Computed values

orthorhombic Cs2PtBi2 [Cmcm] by r²SCAN => volume 42.0 Å³ per atom
hexagonal Ca2Cu2AsSb [P-6m2], (11-20) slab, d_slab = 6.4 Å by HSE => theoretical smallest direct gap 1.044 eV
monoclinic Mg3HfIn4 [C2/m], cadmium-for-magnesium substitution (CdMg) (next to 4 Hf and 8 In), site fraction 1/12 by GGA-PBEsol => substitution energy 0.18 eV
monoclinic AgHg2InS4 [Cm], (010) slab, d_slab = 4.1 Å by GGA-PBEsol => surface energy 0.24 J/m²
orthorhombic Mg4STe3 [Pmm2], phosphorus-for-sulfur substitution (PS), site fraction 1/4 by GGA-PBEsol => substitution energy 2.99 eV
La3Pt2Cu4, (001) film, about 8 Å thick ({10-11} on the underlying hexagonal axes) by r²SCAN => density of states within about 0.2 eV of the Fermi level 0.648 states/eV per atom
monoclinic W2Mo3S5Se5 [Cm] by vdW-DF2 => hole mass (harmonic mean over directions) 0.850 m_e
NbWMo2 [F-43m], (110) surface, 4.5 Å film by HSE => density of states within about 0.2 eV of the Fermi level 0.732 states/eV per atom